- SnTi2S2Se4 [P3m1]: DFT-HSE06 (remark: doubtful: it includes the strain energy of another functional's geometry) formation enthalpy -0.99 eV atom⁻¹
- YAuO2 [P6_3/mmc], +0.5% (0001) biaxial strain: HSE06@PBE calculated bandgap energy 3.42 eV
- V2CrRuN4 [P3m1]: SevenNet-0 (machine-learned potential) lowest q = 0 optical phonon frequency ν_opt (minus sign if imaginary) -100.8 cm-1
- Ag2InSbSe4 [Ama2]: DFT-HSE06 cell volume per atom 29.3 Å³/atom